DFT results

Compound; Space group; Case; Theory; Remark; Total magnetic moment per atom [μ_B/atom]
trigonal Cl6CrRbV(11-20) surface; P312; 12.4 Å film; DFT-LDA; -; 0.67
orthorhombic CoFe2(001) surface; Fmmm; 5.9 Å film; GGA-PBEsol; -; 2.39
cubic Ba2NiO6U; Fm-3m; -; PBEsol+SOC; doubtful; 0.00
triclinic CoCu4Pt3; P-1; -; r²SCAN; -; 0.27
CoPt2; I4/mmm; (100) surface, 5.4 Å film; vdW-DF-cx; -; 0.91
Al2Rh3W; -; (101) surface slab, about 11 Å thick ({301} on the underlying tetragonal axes), with Co for the outermost Al; GGA-PBEsol; -; 0.21
MnAu2Ag6; C2/m; (100) surface, 11.7 Å film; HSE; -; 0.50
tetragonal CoNi4Pd3(100) surface; I4/mmm; 3.7 Å film; HISS; doubtful: the cells may be in different spin or electronic states, so their differences needn't come from the stated change; 0.77
tetragonal diiron silicide(110) surface; P4/mmm; 7.8 Å film; r²SCAN; doubtful; 1.20
cubic CoV; Pm-3m; -; r2SCAN+rVV10; -; 0.98
tetragonal CaCo2Sn2(100) surface; I4/mmm; 8.3 Å film; GGA-PBEsol; -; 0.41
tetragonal NiPt2Zn(100) surface; I4/mmm; 7.8 Å film; TM; -; 0.28